rhombohedral Ti7TaC4 in R3m, #160, neutral titanium vacancy (site 3 of 3), 24-atom supercell, referenced to the pure elements by r2SCAN+SOC (remark: doubtful: it includes the strain energy of another functional's geometry) => formation enthalpy 4.63 eV
monoclinic YNi11Si in C2/m, #12, neutral nitrogen at an interstitial site, 26-atom supercell, referenced to the pure elements by HSE06 hybrid DFT (remark: doubtful: it includes the strain energy of another functional's geometry) => formation enthalpy 0.75 eV
Mg4SnSiO8 in C2/m, neutral Si-on-Mg antisite (4-fold site), 28-atom cell, from the pure elements by HSE06 hybrid DFT => formation enthalpy 4.48 eV
monoclinic WGeAs in C2/m, #12, neutral nitrogen at an interstitial site, 36-atom supercell, referenced to the pure elements by SevenNet-l3i5+D3(BJ) (machine-learned potential) => formation enthalpy 1.57 eV